- MoNbRuCu in No. 10: HSE06 hybrid DFT theoretical E_gap 0.00 eV
- Ba₃CaTe₄ in No. 65, biaxial ε_∥ = +2%, (001) plane: r2SCAN meta-GGA min. optical phonon freq. at Γ (imag. as negative) 43.87 cm^-1, direction-averaged optical dielectric constant 5.421, long-wavelength refractive index n_∞ averaged over polarisation directions 2.328
- LaLu₃Co₄Si₄ in No. 107: DFT (PBEsol) compression modulus 91 GPa
- Na₂YBiTe₄ in No. 10, biaxial ε_∥ = -1%, (100) plane: r2SCAN meta-GGA total (electronic + ionic) dielectric constant 23.5
- Rb₅HBr₃F in No. 8: HSE06 hybrid DFT theoretical minimum direct energy gap 4.467 eV, orientationally averaged effective hole mass (harmonic average) 7.156 m0, VRH shear modulus G 6.14 GPa, isotropic Young's modulus in the Voigt–Reuss–Hill (VRH) scheme 15.68 GPa, ν (Hill average) 0.276, isotropic aggregate V_P 2.495 km s⁻¹
- ZnTi₅ in No. 187: DFT (PBEsol) compression modulus 112 GPa
- FeRuPt₄ in No. 65: HSEsol theoretical E_gap 0.00 eV
- Rb₂PdSSe in No. 44: r2SCAN0 theoretical minimum direct energy gap 3.534 eV